First-principles data

[HSE06] near-interfacial O vacancy in the Al2O3/GaAs(001) heterostructure (Ga-terminated substrate), 0.1 Å into the amorphous Al2O3 from interface 2, the lower cation-terminated (001) face of GaAs against Al2O3, at a site bonded to 1 Al + 2 Ga (remark: one site in one model; a metastable level; a lower structure may be missing; this method missed its lab check; includes rebonding): vertical CTL from q = +2 to q = +1 with respect to the GaAs VBM = 1.39 eV, Franck-Condon relaxation energy in charge state +1 after the vertical transition from +2 = 0.67 eV, ΔQ between the relaxed geometries of charge states +2 and +1 = 15.1 amu^½ Å